Calculated properties

Task: estimate the transition-state theory on rev-vdW-DF2//r2SCAN+rVV10 result for MoCl5 adsorbed on a full inhibitor layer of trimethoxy(phenyl)silane (bound by SiPh(OMe)3 → SiC9H13O3* + ½ H2; 1.3 per nm²), less one molecule per cell, on pristine Mo(110) (1.54 nm² slab cell, gas phase at 10 Pa) (remark: not checked against measurements; a better pose may have been missed; the adsorbed precursor is ionized, so this holds only at about one per cell; with estimated vibrations).
Answer: log10 of the equilibrium fractional coverage by the intact molecule, ignoring reactions (400 °C) -6.4

Task: estimate the HSE06 + transition-state theory with a kT/h prefactor result for a Si dangling bond (backed by three Si, a centre of the Pb family) near the interface of SiO2 on Si0.75Ge0.25(110) strained to Si (0.9 Å into the Si0.75Ge0.25 from interface 1, total charge 0, reaction: Si• + H2O → Si-OH + H) (remark: one path at one site in one model; the bonds that change differ from those named; the released atom ends up bonded, not free; not checked against measurements).
Answer: log10 of the zero-point-corrected reverse rate per second (at 125 °C) 4.9 and log10 of the zero-point-corrected reverse rate per second (at 400 °C) 8.4

Q: What does RPBE//rev-vdW-DF2 give for the cyclic adsorbate cyclo[C(C)CCHCHCH] on a Rh(211) slab (remark: the same calculation in rev-vdW-DF2 missed its lab check)?
A: The formation energy (against CH4(g) and H2(g)) is 8.33 eV.

Task: estimate the r2SCAN+rVV10 result for wurtzite AlN doped with 50% Sc on the cation sites ((0001) epitaxial film, +1% biaxial strain, alloy modeled by one Al₂₄Sc₂₄N₄₈ SQS) (remark: not checked against measurements).
Answer: longitudinal sound speed along c at open circuit 7.97 km/s

Q: What does DD-r2SCAN give for the P(O) defect in cubic indium(III) oxide (most stable geometry for each charge state) (remark: not checked against measurements)?
A: The lowest principal value of the elastic dipole (positive if it expands the crystal) (charge +1, Fermi level at the valence band top) is 9.2 eV, the middle principal value of the elastic dipole (positive if it expands the crystal) (charge +1, Fermi level at the valence band top) is 15.8 eV and the highest principal value of the elastic dipole (positive if it expands the crystal) (charge +1, Fermi level at the valence band top) is 29.1 eV.

Task: estimate the G0W0@r2SCAN + r2SCAN relaxation energies result for Se on O's site in alpha-quartz SiO2 (P3221) (remark: a charge may not be stable; an unsure finite-size correction; the carriers may be the host's own; the host's gap may be too narrow; not converged with the cell's size; not checked against measurements).
Answer: transition level above valence band (+2/+1) 1.02 eV

Q: What does r2SCAN+rVV10 give for the reaction NH2(surface) + HCl(g) → Cl(surface) + NH3(g) on β-Si₃N₄(0001) with 6.0 NH₂ and 6.0 NH per nm², after Cl-for-NH₂ exchange at 0.7 per nm² (surface area of 1.50 nm² per cell) (remark: not checked against measurements)?
A: The mean reaction energy (from zero up to this coverage) is -0.45 eV.

Q: What does r2SCAN molecular dynamics give for one impact of a neutral 25 eV Ar atom on bare m-HfO₂(1̄11) surface (incident along the normal, aimed at a point 0.1 Å from the highest Hf atom, on a line that passes 1.69 Å from O at the top and 0.10 Å from Hf 0.9 Å below the top, slab at 0 K) (remark: one trajectory, not a mean)?
A: The greatest depth of the Ar (below the host's highest atom, negative above it) is -0.60 Å, the closest approach of the projectile to any Hf atom is 1.57 Å, the closest approach of the projectile to any O atom is 2.03 Å, the greatest recoil energy of any of the slab's O atoms is 1.48 eV and the greatest recoil energy of any of the slab's Hf atoms is 11.03 eV.